First-principles data

According to r2SCAN, an In atom (with a share of the trapped electrons; neighbours O at 2.20, 2.20, 2.21 and 2.60 Å; nearest metal In at 3.06 Å; 1.67 Å from the defect) at an O vacancy (charge 0; the missing O was bonded to 2 In and 2 Zn; nearest metals In at 1.7 Å, Zn at 1.7 Å, In at 2.4 Å, Zn at 2.7 Å and Zn at 3.1 Å) in amorphous 5:1:6 indium-gallium-zinc oxide (remark: a learned potential made the glass) has a Δns in the atomic sphere relative to the same atom without the defect of 0.16.